CrFeHgZn (#99) (at 6 GPa) was studied in GGA-PBEsol (remark: not the ground state), where its dilatation ΔV/V equals -4.483 %.

Within PET-OMat-S (machine-learned potential), Cd5S2Se2Te (#119) is found to have a frequency of the lowest Γ-point optical mode (negative values denote imaginary frequencies) of 31.48 cm^-1.

Within r²SCAN, HfSiS (P4/nmm) is found to have a bulk elastic modulus of 141 GPa.

VSnSe4 (#10) was studied in rVV10, where its shortest V–neighbor distance in the first coordination shell equals 2.526 Å and its longest V bond length in the first coordination shell equals 2.561 Å.